First-principles data

formula  case  functional  minimum interatomic distance between C of the adsorbed molecule and Cu of the substrate surface [Å]  Ru height of the precursor above the pristine layer's top heavy atom [Å]  net Bader charge on the adsorbed molecule [e]
bare Cu(111) surface  tricarbonyl(trimethylenemethane)ruthenium adsorbed on a full inhibitor layer of iodoethane (bound by EtI → C2H5* + I*; 2.7 per nm²), less one molecule per cell,, cell footprint 1.48 nm²  r²SCAN+rVV10  3.01  2.1  -0.04